At the r²SCAN level, Hf3GeO8 (space group I-42m) shows a static dielectric constant of 22.
At the r²SCAN level, the (100) surface plane of orthorhombic perovskite SrRuO₃ shows a surface energy of 1.3 J/m².
According to HSE06, Zn₂Sn₂Sb₃As (space group C2, #5) has a computed band gap of 0.5 eV.
At the r²SCAN level, the (111) surface plane of Sr₂Pd₂Sb (space group C2/c, #15) shows a surface energy of 0.8 J/m².
At the RPBE level, Th₂SbN₂ (space group I4/mmm, #139) (remark: −0.26 eV on another face) shows an adsorption energy of O by RPBE of -0.628 eV.
According to r²SCAN, CsCl-type SmRh has a bulk modulus of 110 GPa.
According to r²SCAN, HfAu₄ (space group Pnma, #62) has an elongation of the equilibrium shape of 1.01, a flatness of the equilibrium shape of 1.02, a share of the equilibrium shape on its main form of face of 18 %, a mean surface energy of the equilibrium shape of 1.30 J/m², a formation energy of a 5 nm particle of -0.249 eV per atom and a sphericity of the equilibrium shape of 0.94.
According to HSE06, K2SrTaNb5Cl18 (space group P1) has a computed least direct gap of 1.68 eV, a computed band gap with spin-orbit coupling of 1.65 eV, a density of 3.54 g/cm³ and an energy above competing phases of -1 meV/atom.
At the r²SCAN level, the (20-21) surface of Zr6NiGa2 (space group P-62m) shows a surface energy of 1.8 J/m².
According to r²SCAN, a nitrogen self-interstitial in Mg₂InSbN₄ (space group Pmn2₁, #31) has a binding energy of one added N atom of -3.08 eV, a volume that one added N atom takes up of 12.5 Å³ and a change of the cell's net moment with one N atom added of 1 μB.
According to HSE06, La₁₆Ga₁₆O₄₇S (space group Imm2, #44) has a computed band gap of 4.7 eV.
According to vdW-DF-cx, Bi₂In₂Te₅ (space group P-3m1, #164) has a density of 7.42 g/cm³, an energy above competing phases of 7 meV/atom and a states at Fermi level of 0.31 per eV per atom.
At the r²SCAN level, Fe14ZnGe (space group Cmmm) shows a largest atomic moment of 2.85 μB, a magnetisation of 2.23 T, a size of the spin polarisation at Fermi level of 33 % and a lead of parallel spins over the best other order of 53 meV per magnetic atom.
According to r²SCAN, the (110) surface plane of Th₃Ni₃Sn₄ (space group I-43d, #220) (remark: on (110), with the saddle 0.58 eV below the gas) has a barrier to splitting gaseous H2S in r2SCAN of 0.00 eV.
According to r2SCAN+U, a neutral O vacancy in NaUO3 (space group Pnma) (O-rich) has a formation energy of 5.3 eV.
According to the study of adsorption in HSE06 (starting from r2SCAN's structures), the (110) surface plane of Hf₅Te₄ (space group I4/m, #87) has an adsorption energy of H by HSE06 of -0.291 eV.